the reaction CH2NH2* → CH2* + NH2* on Al-terminated Ni2Al3(10-11) by optB88-vdW//rev-vdW-DF2 (remark: the same calculation in rev-vdW-DF2 missed its lab check) -> barrier height from the adsorbed reactant to the transition state 1.30 eV
monoclinic ZrO2 (space group P2_1/c, No. 14), (Ge_Zr + Ge_Zr) complex, charge +1, spin 1/2, about Ci symmetry, nucleus: Ge with 5 O at 1.82 to 1.96 Å, part of the defect, 1.85 Å from the atom with the most spin, mean of 2 alike by PBEsol on HSE06 geometries -> spin-up minus spin-down electron count in the atom's Voronoi cell -0.007 electrons
hydroxylated (-111) facet of m-HfO2 bearing 2.3 terminal and 2.3 bridging OH groups plus 2.3 adsorbed H2O per nm², C atom (in C2H6In; bonded to 3 H and In; one of 2 alike) of the adsorbed product of the step O-H* + InMe3 → O-InMe2* + CH4, coverage = 0.76/nm2 by r2SCAN on r2SCAN+rVV10 geometries (remark: the product may have lower forms) -> ground-state QTAIM charge of C -0.35 e, Bader atomic charge q(C) in the core-hole final state, hole charge counted -1.18 e, Bader electron gain ΔN of the adsorbate in response to core ionization (overestimates the transferred charge) 0.13, initial-state C 1s CLS range over like atoms (max − min) 0.16 eV
interstitial H near the interface of amorphous Al2O3 on SnO(001), 0.0 Å into the SnO from interface 1, bonded to 1 O at charge +1, bonded to 1 Sn at charge -1, Fermi level at the VBM of SnO, against H2 molecules by HSE06+D3(BJ) (remark: one site in one model; includes a wider rearrangement of the stack; not checked against measurements) -> defect formation energy in charge state +1 0.22 eV
amorphous InGaZnO_x (In/Ga/Zn molar ratio 2/1/2), In atom (bonded to 6 O at 2.07 to 2.28 Å), defect-free, melt-quenched sample 7 by r2SCAN with semicore states (remark: such values missed their lab check, which had only other elements; a learned potential made the glass) -> ¹¹⁵In quadrupole coupling C_Q (eQV_zz/h) -190 MHz
lone cobalt adatom on a pseudomorphic Cu monolayer film on Ir(111) by RPBE (remark: the same calculation in r2SCAN+rVV10 missed its lab check on metal adatoms; the added element's arrangement is assumed) -> Ead, free-atom reference (negative for exothermic adsorption) -2.635 eV
vapor-phase reaction of Ir(acac)(CO)2 with GeH4 to form the oxidative-addition product IrH(GeH3)(acac)(CO)2, acac: acetylacetonate by ωB97M-V//ωB97X-D3(BJ) (remark: this method missed its lab check on activation energies) -> 298 K activation enthalpy for the singlet channel measured from the separated-reactant asymptote 64.3 kJ/mol
bare Si(001)-2×1 surface, reaction H2S(g) → SH* + H* (dissociative adsorption) at facing atoms of two dimer rows (bare Si and bare Si), 2.36 nm² supercell by r2SCAN+rVV10 -> d(S–Si) at the TS (bond formed) 2.33 Å, d(H–Si) at the TS (bond formed) 2.02 Å, TS bond length of the S–H bond that is cleaved 1.59 Å, lower limit of the transition-state imaginary frequency 685 1/cm